1. copper (Cu) in Fm-3m, #225, brittle cleavage along a (100) sheet of Cr solutes occupying Cu lattice sites, 3.92 Cr per nm² or 1 per 4 primitive cells of the plane, neutral cell, cut between atomic planes 1.79 Å apart: r2SCAN+rVV10 on r2SCAN geometries (remark: the same calculation in r2SCAN missed its lab check) change in relaxed ideal work of fracture per Cr atom (energy at the new surface minus that in the bulk, negative if embrittling) -0.16 eV, relative change in relaxed W<sub>sep</sub> vs. the pure crystal -2.5 %